{"formula": "Al6PtBa", "sg": "P4/mmm", "case": "neutral Ba vacancy, 32 atoms/cell", "xc": "HSE", "density of electronic states g(E) within roughly 0.4 eV on either side of the Fermi level [states/eV per atom]": 0.274}
{"formula": "Mo6NbTa", "sg": "P4/mmm", "case": "neutral Ta-on-Nb antisite defect, 32 atoms/cell", "xc": "HSE", "density of electronic states g(E) within roughly 0.4 eV on either side of the Fermi level [states/eV per atom]": 0.406}
{"formula": "4H-silver", "case": "Ir at a substitutional site (site 2 of 2), 1 out of 36", "xc": "HSE", "remark": "doubtful: the k-mesh, or the interpolation on it, may be too coarse", "density of electronic states g(E) within roughly 0.4 eV on either side of the Fermi level [states/eV per atom]": 0.270}
{"formula": "HfTa2TiSe8", "sg": "Cm", "xc": "r2SCAN+SOC", "density of electronic states g(E) within roughly 0.4 eV on either side of the Fermi level [states/eV per atom]": 0.395}
{"formula": "Sn2TaS2Se4", "sg": "P3m1", "case": "neutral Se vacancy (site 3 of 4), 36 atoms/cell", "xc": "HISS", "density of electronic states g(E) within roughly 0.4 eV on either side of the Fermi level [states/eV per atom]": 0.197}
{"formula": "Ta2Nb4As3P3", "sg": "Imm2", "xc": "HSE", "density of electronic states g(E) within roughly 0.4 eV on either side of the Fermi level [states/eV per atom]": 0.142}
{"formula": "VZr2CN2", "sg": "P3m1", "case": "neutral C vacancy, 24 atoms/cell", "xc": "OFR2", "remark": "doubtful: the cells may be in different spin or electronic states, so their differences needn't come from the stated change", "density of electronic states g(E) within roughly 0.4 eV on either side of the Fermi level [states/eV per atom]": 0.354}
{"formula": "SrCaN4", "sg": "C2", "case": "Ba substituting for Ca, 11.1% Ba", "xc": "r²SCAN", "density of electronic states g(E) within roughly 0.4 eV on either side of the Fermi level [states/eV per atom]": 0.458}
{"formula": "FeZr6Si2", "sg": "P31m", "xc": "r²SCAN", "density of electronic states g(E) within roughly 0.4 eV on either side of the Fermi level [states/eV per atom]": 1.008}
{"formula": "Sr2Zn3InAl4", "sg": "C222", "case": "Ga substituting for Zn (4-fold site), 1 in 9", "xc": "HSE", "density of electronic states g(E) within roughly 0.4 eV on either side of the Fermi level [states/eV per atom]": 0.265}
{"formula": "TiWSi3C5", "sg": "P3m1", "case": "B-for-C substitution (next to 1 Si and 3 Ti), 1 out of 20", "xc": "HSE", "remark": "doubtful: the cells may differ in a second way, such as a distortion that only some of them made, so their differences needn't come from the stated change", "density of electronic states g(E) within roughly 0.4 eV on either side of the Fermi level [states/eV per atom]": 0.123}
{"formula": "Zn3Au6Sr2", "sg": "R-3c", "xc": "r²SCAN", "density of electronic states g(E) within roughly 0.4 eV on either side of the Fermi level [states/eV per atom]": 0.344}
{"formula": "IrY4Mg3", "sg": "P4/mmm", "case": "Lu-for-Y substitution (14-fold site), 1 out of 16", "xc": "HSE", "density of electronic states g(E) within roughly 0.4 eV on either side of the Fermi level [states/eV per atom]": 0.606}
{"formula": "BiRh6Mg5", "sg": "C2/m", "case": "neutral Mg-on-Rh antisite defect (8-fold site), 36 atoms/cell", "xc": "AM05", "density of electronic states g(E) within roughly 0.4 eV on either side of the Fermi level [states/eV per atom]": 0.304}
{"formula": "fluorite-type platinum dialuminide", "case": "Ag-for-Al substitution, 1 out of 16", "xc": "optPBE-vdW", "density of electronic states g(E) within roughly 0.4 eV on either side of the Fermi level [states/eV per atom]": 0.394}
{"formula": "TcNa2I6", "sg": "R-3", "case": "Te-for-I substitution, 1 out of 24", "xc": "r2SCAN+rVV10", "density of electronic states g(E) within roughly 0.4 eV on either side of the Fermi level [states/eV per atom]": 0.729}
{"formula": "Zr2Pt2GaAl", "sg": "P-6m2", "xc": "TM", "density of electronic states g(E) within roughly 0.4 eV on either side of the Fermi level [states/eV per atom]": 0.669}
{"formula": "Co3Si", "sg": "P63/mmc", "case": "Ni-for-Co substitution, 1 out of 18", "xc": "HSE", "remark": "doubtful: the cell isn't fully relaxed", "density of electronic states g(E) within roughly 0.4 eV on either side of the Fermi level [states/eV per atom]": 0.470}
{"formula": "RuW5Ta6", "sg": "Immm", "case": "neutral H at an interstitial site, 24 atoms/cell", "xc": "GGA-PBEsol", "remark": "doubtful: it relaxed to a cell whose proportions differ from the given one's by over 8%", "density of electronic states g(E) within roughly 0.4 eV on either side of the Fermi level [states/eV per atom]": 0.486}
{"formula": "Ti5Zr3N8", "sg": "F222", "case": "B-for-N substitution (site 2 of 5), 1 out of 16", "xc": "r2SCAN+rVV10", "density of electronic states g(E) within roughly 0.4 eV on either side of the Fermi level [states/eV per atom]": 0.399}
{"formula": "Pd3NiSe8", "sg": "C2/m", "xc": "r2SCAN+rVV10", "density of electronic states g(E) within roughly 0.4 eV on either side of the Fermi level [states/eV per atom]": 0.386}
{"formula": "CdPd5P", "sg": "P4/mmm", "case": "S-for-P substitution, 1 out of 4", "xc": "TM", "density of electronic states g(E) within roughly 0.4 eV on either side of the Fermi level [states/eV per atom]": 0.391}
{"formula": "IrCrTi2", "sg": "P4/mmm", "case": "Mn-for-Cr substitution, doped with 25% manganese", "xc": "HSEsol", "density of electronic states g(E) within roughly 0.4 eV on either side of the Fermi level [states/eV per atom]": 0.328, "spin polarization P close to the Fermi level [%]": -71.00}
{"formula": "InSnSb2", "sg": "R-3m", "case": "Ga substituting for In, 1 in 7", "xc": "GGA-PBEsol", "density of electronic states g(E) within roughly 0.4 eV on either side of the Fermi level [states/eV per atom]": 0.507}